DFT results

isolated Cr adatom on a 1T-PtSe₂ monolayer; rev-vdW-DF2 (remark: the same calculation in r2SCAN+rVV10 missed its lab check on barriers; a closer site of lower spin may have been missed); minimum activation energy for surface diffusion by hopping: 0.274 eV
isolated Ta adatom on strained Cu(111) (in-plane εxx = εyy = −3%); r2SCAN+rVV10 (remark: not checked against measurements); minimum activation energy for surface diffusion by hopping: 0.035 eV
Au adatom on bare WC(0001), W-terminated; RPBE (remark: the same calculation in r2SCAN+rVV10 missed its lab check on barriers); minimum activation energy for surface diffusion by hopping: 0.215 eV
a single H adatom on W(100); GGA-PBEsol (remark: the same calculation in r2SCAN+rVV10 missed its lab check on barriers); minimum activation energy for surface diffusion by hopping: 0.421 eV; Ea for hopping along the second-fastest diffusion direction: 0.523 eV
a single Si adatom on bare MgO(100); r2SCAN+rVV10 (remark: this method missed its lab check on barriers; assumes that the spin changes freely along the path); minimum activation energy for surface diffusion by hopping: 1.045 eV
single Co adatom on the Ta_0.75Mn_0.25 top layer of Ta(110); r2SCAN+rVV10 (remark: not checked against measurements; the adatom is partly embedded, or the surface buckles under it; functionals disagree on its spin; the clean slab's structure differs between functionals; the added element's arrangement is assumed); minimum activation energy for surface diffusion by hopping: 0.841 eV; exchange diffusion barrier with a surface atom: 0.977 eV
isolated B adatom on a 1T-SnS₂ monolayer; GGA-PBEsol (remark: the same calculation in r2SCAN+rVV10 missed its lab check on barriers); minimum activation energy for surface diffusion by hopping: 1.955 eV
isolated P adatom on a 1T-HfS₂ monolayer; HSE06//r2SCAN+rVV10 (remark: the same calculation in r2SCAN+rVV10 missed its lab check on barriers); minimum activation energy for surface diffusion by hopping: 0.451 eV
isolated Ir adatom on strained Au(111) (in-plane εxx = εyy = −1.5%); GGA-PBEsol (remark: not checked against measurements; functionals disagree on its spin); minimum activation energy for surface diffusion by hopping: 0.138 eV; exchange diffusion barrier with a surface atom: 0.808 eV
In adatom on bare TaC(100); rev-vdW-DF2 (remark: the same calculation in r2SCAN+rVV10 missed its lab check on barriers); minimum activation energy for surface diffusion by hopping: 0.168 eV
single Na adatom on Si(100)-(2×1), with one OH and one H on each dimer, and every OH on the same side of the row; HSE06//r2SCAN+rVV10 (remark: the same calculation in r2SCAN+rVV10 missed its lab check on barriers; may depend on the cell and k-mesh); minimum activation energy for surface diffusion by hopping: 0.406 eV; Ea for hopping along the second-fastest diffusion direction: 0.834 eV
a single Co adatom on Ag(111) under 3% of biaxial tension; r2SCAN+rVV10 (remark: not checked against measurements); minimum activation energy for surface diffusion by hopping: 0.048 eV
single Y atom adsorbed on Al(111); r2SCAN+rVV10 (remark: this method missed its lab check on barriers); minimum activation energy for surface diffusion by hopping: 0.149 eV
a single Bi adatom on bare InP(110); rev-vdW-DF2 (remark: the same calculation in r2SCAN+rVV10 missed its lab check on barriers); minimum activation energy for surface diffusion by hopping: 0.263 eV; Ea for hopping along the second-fastest diffusion direction: 1.047 eV